crystal & symmetry & system & theory & remark & ordinary Hall coefficient R_0 at 295 K in a weak field parallel to a (negative for electron-like carriers) [×10⁻¹⁰ m³/C] & weak-field ordinary Hall constant at 295 K for a c-axis field (positive if hole-like) [×10⁻¹⁰ m³/C] & orientation-averaged normal Hall coefficient at 295 K (low field, negative for n-type conduction) [×10⁻¹⁰ m³/C] \\
\hline
hexagonal Cu₃Sn & P6₃/mmc & structure optimized with r2SCAN & r²SCAN + Boltzmann transport with a constant relaxation time & this method missed its lab check on Hall coefficients for a constant mean free path & 1.14 & 0.802 & 1.03 \\
h-ZrRuP & - & structure optimized with r2SCAN & r²SCAN + Boltzmann transport with a constant mean free path & this method missed its lab check; a component's sign depends on the scattering that is assumed; so anisotropic that a polycrystal's value can lie far from the mean & 0.133 & 20.0 & 6.76 \\
HgPt2Se3 & P-3m1 & r2SCAN structure & LAK + Boltzmann transport with a constant relaxation time & the same calculation in r2SCAN missed its lab check on Hall coefficients for a constant mean free path & -116 & -120 & -117 \\
YTe2 & P4/nmm & r2SCAN structure & PBEsol + Boltzmann transport with a constant mean free path & the same calculation in r2SCAN missed its lab check; without dispersion, so weakly bound layers or chains may lie too far apart; may not be converged; so anisotropic that a polycrystal's value can lie far from the mean; numerically unsure, as it hardly conducts in one direction & -21.7 & -0.699 & -14.7 \\